Computed values

MGGAC run on Sr4ZnO5 [I4/mmm] finished: mean electron mass = 0.47 electron masses
sX-LDA run on BSiPN4 [R3], +4.5% biaxial strain parallel to (10-10), zero out-of-plane strain finished: calculated band gap = 4.9 eV
HSE run on Mg2CdHgTe4 [Pm] finished: calculated band gap = 1.5 eV
optB86b-vdW run on KGeO6I [P312], -1.2% [1-100] uniaxial strain finished: volume = 15 Å³ per atom